Computed values

1. WMoGe2Si2 (P4/mmm): PET-OMAD-S (machine-learned potential) V/N 14.1 Å³/atom
2. ZrTi6Sn4 (R-3m): GGA-PBEsol V/N 18.7 Å³/atom